Calculated properties

trigonal Ag3In (P-3m1, trigonal), ε_biax = -2.4% in the (0001) plane by r2SCAN → lowest q = 0 optical phonon frequency ν_opt (minus sign if imaginary) 43.45 1/cm
trigonal HgCd3S2Se2 (P3m1, trigonal) by SevenNet-l3i5+D3(BJ) (machine-learned potential) → lowest q = 0 optical phonon frequency ν_opt (minus sign if imaginary) 22.40 1/cm
trigonal Hg2Zn4Se3Te3 (P3m1, trigonal), strained +2.25% in shear between [11-20] and [0001] by SevenNet-l3i5 (machine-learned potential) → lowest q = 0 optical phonon frequency ν_opt (minus sign if imaginary) 17.99 1/cm
tetragonal HfZrCN (P4/mmm, tetragonal) by PBE → lowest q = 0 optical phonon frequency ν_opt (minus sign if imaginary) 187.7 1/cm
orthorhombic Fe3PtNi8 (Pmmm, orthorhombic) by MACE-MPA-0 (machine-learned potential) → lowest q = 0 optical phonon frequency ν_opt (minus sign if imaginary) 92.16 1/cm
tetragonal Cs2AuPCl6 (P4/mmm, tetragonal) by PET-MAD-S 1.6 (machine-learned potential) → lowest q = 0 optical phonon frequency ν_opt (minus sign if imaginary) -203.0 1/cm
Ge, sheet by RPBE → lowest q = 0 optical phonon frequency ν_opt (minus sign if imaginary) -143.2 1/cm
trigonal Sc2AlN3 (P-3m1, trigonal), under uniaxial strain of +2% in the [1-100] direction by MACE-MPA-0 (machine-learned potential) → lowest q = 0 optical phonon frequency ν_opt (minus sign if imaginary) 163.6 1/cm
orthorhombic AlGa2PAs2 (Imm2, orthorhombic) by PBE → lowest q = 0 optical phonon frequency ν_opt (minus sign if imaginary) 77.16 1/cm
cadmium bromide (CdBr2), two-dimensional crystal, at the lattice parameters of CdCl2 by PBE → lowest q = 0 optical phonon frequency ν_opt (minus sign if imaginary) 69.63 1/cm
cubic W6CoCu (Pm-3, cubic) by MACE-MPA-0 (machine-learned potential) → lowest q = 0 optical phonon frequency ν_opt (minus sign if imaginary) 72.63 1/cm
trigonal Mg3SbBi (P3m1, trigonal), ε_biax = -1.6% in the (0001) plane by r2SCAN → lowest q = 0 optical phonon frequency ν_opt (minus sign if imaginary) 69.74 1/cm